Computed values

Task: estimate the rMS-RPBEl result for Fe8PtNi (space group P3m1).
Answer: net magnetization 2.34 Bohr magnetons per atom